Computed values

CH3F/Ir(100) by rev-vdW-DF2 -> C-H bond length within the adsorbate 1.10 Å, C-F bond length within the adsorbate 1.42 Å